DFT results

Crystal & Symmetry & Method & Result \\
\hline
tetragonal Ba$_{2}$Ti$_{2}$O$_{5}$ & P4/mmm & r²SCAN+U & average Bader volume per Ba atom 22.1 Å^3; average Bader volume per Ti atom 10.5 Å^3; average Bader volume per O atom 12.9 Å^3 \\
YZn11Ge & C2/m & r2SCAN meta-GGA & average Bader volume per Y atom 16.5 Å^3; average Bader volume per Zn atom 15.1 Å^3; average Bader volume per Ge atom 19.4 Å^3 \\